First-principles data

Within DFT (r2SCAN), elpasolite YNaK$_{2}$F$_{6}$ is found to have an electrons per atom (filled shells, K 3p) of 6.0, a band centre from the valence band top (filled shells, K 3p) of -10.00 eV, an electrons per atom (filled shells, Y 4d) of 1.1, a band centre from the valence band top (filled shells, Y 4d) of -1.38 eV, an electrons per atom (filled shells, F 2p) of 5.7 and a band centre from the valence band top (filled shells, F 2p) of -0.74 eV.
Within DFT (r2SCAN), NdIr<sub>2</sub>Ge<sub>2</sub> (neodymium iridium germanide) (space group P4/nmm, No. 129) is found to have a mean Bader basin volume (Nd) of 18.5 Å³, a mean Bader basin volume (Ir) of 22.0 Å³ and a mean Bader basin volume (Ge) of 14.4 Å³.
Within r2SCAN+rVV10 shifted to the HSE06 gap, AuSbS$_{2}$ (space group R-3m) is found to have a refractive index at 589 nm (across c) of 3.79 and a refractive index at 589 nm (along c) of 4.16.
The 193Ir Mössbauer spectrum of Ir$_{6}$TaHf (space group P4/mmm) was studied in DFT (r2SCAN), where its mean isomer shift against Ir metal equals 0.51 mm/s.
Bi2GaSe4Cl (space group C2/m) was studied in r2SCAN+rVV10, where its field gradient Vzz (Bi) equals -17.2 ×10²¹ V/m², its field gradient's asymmetry (Bi) equals 0.34, its quadrupole coupling size (Bi) equals 175 MHz, its highest NQR line (Bi) equals 28.9 MHz, its field gradient Vzz (Ga) equals -5.72 ×10²¹ V/m² and its field gradient's asymmetry (Ga) equals 0.24.
Within r2SCAN+U, VSnSbO$_{6}$ (space group P-31c) is found to have a mean Bader basin volume (Sn) of 10.2 Å³, a mean Bader basin volume (V) of 7.7 Å³, a mean Bader basin volume (Sb) of 8.8 Å³ and a mean Bader basin volume (O) of 12.4 Å³.
CrCaO$_{3}$ (space group P-1) was studied in r2SCAN+U, where its mean spins with what they induce (Cr) equals 2 μB.
W$_{2}$N (space group P6$_{3}$/mmc) was studied in DFT (r2SCAN), where its electrons per atom (filled shells, W 5d) equals 4.6, its band centre from the Fermi level (filled shells, W 5d) equals -3.36 eV, its electrons per atom (filled shells, N 2p) equals 4.1 and its band centre from the Fermi level (filled shells, N 2p) equals -6.34 eV.
Within DFT (r2SCAN), Fe$_{2}$Yb$_{2}$LiN$_{3}$ (space group C2/c) is found to have an electrons per atom (filled shells, Yb 5d) of 1.4, a band centre from the Fermi level (filled shells, Yb 5d) of -3.71 eV, an electrons per atom (filled shells, Yb 4f) of 13.6, a band centre from the Fermi level (filled shells, Yb 4f) of -0.33 eV, an electrons per atom (filled shells, Fe 3d) of 6.4 and a band centre from the Fermi level (filled shells, Fe 3d) of -3.49 eV.
Within DFT (r2SCAN), CsSbBrF3 (space group P-1) is found to have a mean Bader charge (Cs) of 0.92 e, a mean Bader charge (Sb) of 2.06 e, a mean Bader charge (Br) of -0.68 e and a mean Bader charge (F) of -0.77 e.
Within r2SCAN+U, SnSc$_{2}$NiO$_{6}$ (space group R3) is found to have an electron mass (in the ab plane) of 0.58 m_e and an electron mass (along c) of 0.51 m_e.
IrY$_{2}$Si$_{2}$ (space group P4/mbm) was studied in DFT (r2SCAN), where its volume equals 18.9 Å³/atom.